{"compound": "hydroxylated α-Al₂O₃(0001) surface with 15.3 bridging OH groups per nm²", "system": "band of the O-H stretch of hydrogen-bonded OH bonded to two Al (the lower in wavenumber of 2 such; 2 modes per cell) at the reacting site before the step O-SiMe3* + TiCl4 → O-TiCl3* + SiMe3Cl (earlier: SiMe3(NMe2) binds at O-H and loses NMe2 as HNMe2), 1.4 nm² per periodic cell", "method": "r²SCAN+rVV10", "remark": "such values missed their lab check in r2SCAN+rVV10", "harmonic frequency ω of the band's lowest-frequency mode [cm^-1]": 3588, "upper end of the band's harmonic frequency range [cm^-1]": 3596}
{"compound": "amorphous HfO₂ surface model (OH coverage = 6.7 nm⁻²)", "system": "band of the umbrella of CH3 bonded to Si (3 modes per cell) at the reacting site after the step O-H* + SiMe3(NMe2) → O-SiMe3* + HNMe2, 1.2 nm² per periodic cell", "method": "r²SCAN+rVV10", "remark": "such values missed their lab check in r2SCAN+rVV10; one small patch, and a learned potential made the glass; the product may have lower forms", "harmonic frequency ω of the band's lowest-frequency mode [cm^-1]": 1249, "upper end of the band's harmonic frequency range [cm^-1]": 1269, "ω_harm for an E-field along the surface normal [cm^-1]": 1265, "harmonic vibrational frequency (E ∥ surface) [cm^-1]": 1256}